Simulation summary

ordered Hf0.5Zr0.5O2 (P-4m2, no. 115), neutral Hf vacancy (V_{Hf}), 24 atoms per supercell | DFT (LDA) | total spin magnetic moment of the cell 4.001 μB | highest spin moment of any atom 0.542 μB
BaSe (I4/mmm, no. 139), neutral Se vacancy (V_{Se}), biaxial ε∥ = -0.75% on (001), 32 atoms/cell | DFT-PBEsol (remark: doubtful: the moment doesn't fit the electron count, so bands are partly filled on this k-mesh) | total spin magnetic moment of the cell 0.750 μB | highest spin moment of any atom 0.010 μB